Computed values

Crystal  Case  Functional  Remark  Isotropic ¹⁷O hyperfine coupling [MHz]  Principal ¹⁷O hyperfine value (smallest in size) [MHz]  Principal ¹⁷O hyperfine value (middle in size) [MHz]  Principal ¹⁷O hyperfine value (largest in size) [MHz]
amorphous InGaZnO4 of low density (5.53 g/cm³)  O atom (neighbours Zn at 1.95 Å (which has 4 O), Zn at 1.99 Å (5 O), In at 2.04 Å (5 O); 4.35 Å from the defect) at an O vacancy (charge +1; the missing O was bonded to 3 In and 1 Ga; nearest metals Ga at 2.2 Å, In at 2.3 Å, In at 2.4 Å, In at 2.8 Å and In at 3.0 Å)  LAK on r2SCAN geometries  not checked against measurements; a learned potential made the glass; this form is never the stable one in HSE06  -36.8  -20.2  -21.0  -69.1